The initial uptake of (tert-butyl)phosphine with no inhibitor on bare Si(100), with buckled dimers (p(2×2)) versus amorphous Si2N2O with 1.7 NH2, 3.4 OH and 3.4 NH per nm² (precursor at 10 Pa) was studied in transition-state theory on r²SCAN+rVV10 (no better than guessing on published processes) (remark: this method missed its lab check on sticking probabilities; first steps on ideal surfaces, not a film's selectivity; one patch of a glass that a learned potential made; the slab has a lower form; this approach missed its lab check on selectivity; uptake on bare Si may be too low), where its log10 R<sub>uptake</sub>(bare Si) − log10 R<sub>uptake</sub>(Si<sub>2</sub>N<sub>2</sub>O) at 400 °C equals 14.7.